Simulation summary

Q: What does GGA-PBEsol give for a (110)-oriented CsCl-type PdCa surface (9.8 Å thick layer)?
A: The density of states within about 0.2 eV of the Fermi level is 0.436 states/eV per atom.